When BaSrNiSbO6 (F-43m) (-2% biaxial strain in the (001) plane) is calculated with PBEsol+DMFT, the largest local d moment surviving at long times in the paramagnet is 0.709 μB, the largest instantaneous d-electron local moment is 1.367 μB and the quasiparticle mass renormalisation is 2.770.
When Hf7Mo (P4/mmm, No. 123) is calculated with PBEsol+DMFT, the largest local d moment surviving at long times in the paramagnet is 0.127 μB, the largest instantaneous d-electron local moment is 1.753 μB and the quasiparticle mass renormalisation is 1.013.
When NiAs-type VS (at 7.5 GPa) is calculated with PBEsol+DMFT, the largest local d moment surviving at long times in the paramagnet is 0.347 μB, the largest instantaneous d-electron local moment is 1.915 μB and the quasiparticle mass renormalisation is 1.415.
We ran PBEsol+DMFT on L12 Fe3Ga (uniaxial strain ε = +2% along [110]) and found that its largest local d moment surviving at long times in the paramagnet is 1.954 μB and its largest instantaneous d-electron local moment is 2.408 μB.
When LaTiAl2O6 (P-3m1, No. 164) (same cell size and shape as LaLuAl2O6) is calculated with PBEsol+DMFT, the largest local d moment surviving at long times in the paramagnet is 0.992 μB and the largest instantaneous d-electron local moment is 1.294 μB.
When Zr6TiV3Ag2 (I4mm, No. 107) is calculated with PBEsol+DMFT, the largest local d moment surviving at long times in the paramagnet is 1.873 μB and the largest instantaneous d-electron local moment is 2.531 μB.
When TaTiAl6 (Cmme, No. 67) (at 8 GPa) is calculated with PBEsol+DMFT, the largest local d moment surviving at long times in the paramagnet is 0.143 μB, the largest instantaneous d-electron local moment is 1.663 μB and the quasiparticle mass renormalisation is 1.093.
When Fe3Pd4 (R3) is calculated with PBEsol+DMFT, the largest local d moment surviving at long times in the paramagnet is 2.815 μB and the largest instantaneous d-electron local moment is 2.944 μB.
When ZrV2S4 (Cm, No. 8) (same cell size and shape as ZrV2Se4) is calculated with PBEsol+DMFT, the largest local d moment surviving at long times in the paramagnet is 2.932 μB and the largest instantaneous d-electron local moment is 3.078 μB.
When alpha-Fe2O3 (R-3c, No. 167) ([11-20]–[0001] shear strain: +3.38%) is calculated with PBEsol+DMFT, the largest local d moment surviving at long times in the paramagnet is 4.714 μB and the largest instantaneous d-electron local moment is 4.740 μB.
When VSn3S7Se (P3m1) (-2% biaxial strain in the (0001) plane) is calculated with PBEsol+DMFT, the largest local d moment surviving at long times in the paramagnet is 1.161 μB, the largest instantaneous d-electron local moment is 1.985 μB and the quasiparticle mass renormalisation is 2.071.
We ran PBEsol+DMFT on Ba2FePbO6 (Fm-3m, No. 225) (at 9 GPa) (remark: not the ground state) and found that its largest local d moment surviving at long times in the paramagnet is 3.664 μB and its largest instantaneous d-electron local moment is 3.837 μB.
When NbAu2 (Immm, No. 71) is calculated with PBEsol+DMFT, the largest local d moment surviving at long times in the paramagnet is 0.151 μB, the largest instantaneous d-electron local moment is 1.770 μB and the quasiparticle mass renormalisation is 1.130.
We ran PBEsol+DMFT on Co4PdCu (P-6, No. 174) and found that its largest local d moment surviving at long times in the paramagnet is 1.164 μB, its largest instantaneous d-electron local moment is 1.712 μB and its quasiparticle mass renormalisation is 3.019.
When K2NbCl2Br4 (C2/m, No. 12) is calculated with PBEsol+DMFT, the largest local d moment surviving at long times in the paramagnet is 0.935 μB and the largest instantaneous d-electron local moment is 1.641 μB.
When CoRh3Bi4P4 (P1, No. 1) is calculated with PBEsol+DMFT, the largest local d moment surviving at long times in the paramagnet is 0.057 μB, the largest instantaneous d-electron local moment is 1.378 μB and the quasiparticle mass renormalisation is 1.070.
When PdCo2Pt5Ni2 (P2/m) (-1% uniaxial strain along [100]) is calculated with PBEsol+DMFT, the largest local d moment surviving at long times in the paramagnet is 1.414 μB, the largest instantaneous d-electron local moment is 1.852 μB and the quasiparticle mass renormalisation is 2.420.
We ran PBEsol+DMFT on Fe2PtPd3Ir2 (Pmmm, No. 47) and found that its largest local d moment surviving at long times in the paramagnet is 2.625 μB and its largest instantaneous d-electron local moment is 2.844 μB.
We ran PBEsol+DMFT on Fe2MnPd (Fm-3m, No. 225) and found that its largest local d moment surviving at long times in the paramagnet is 3.433 μB and its largest instantaneous d-electron local moment is 3.623 μB.
When Mn3Sn (P63/mmc, No. 194) is calculated with PBEsol+DMFT, the largest local d moment surviving at long times in the paramagnet is 2.024 μB and the largest instantaneous d-electron local moment is 2.688 μB.
When Cr4AlN3 (P63/mmc, No. 194) (same cell size and shape as Ti4AlN3) is calculated with PBEsol+DMFT, the largest local d moment surviving at long times in the paramagnet is 2.900 μB and the largest instantaneous d-electron local moment is 3.144 μB.
When TaMoCo3Cu (R3m, No. 160) is calculated with PBEsol+DMFT, the largest local d moment surviving at long times in the paramagnet is 0.520 μB, the largest instantaneous d-electron local moment is 1.832 μB and the quasiparticle mass renormalisation is 1.638.
When antiperovskite Ti3InN is calculated with PBEsol+DMFT, the largest local d moment surviving at long times in the paramagnet is 0.272 μB, the largest instantaneous d-electron local moment is 1.623 μB and the quasiparticle mass renormalisation is 1.340.
When Ca3NiMnO6 (R-3c, No. 167) ((11-20) in-plane biaxial strain of -1.2%) is calculated with PBEsol+DMFT (remark: not the ground state), the largest local d moment surviving at long times in the paramagnet is 2.924 μB and the largest instantaneous d-electron local moment is 3.120 μB.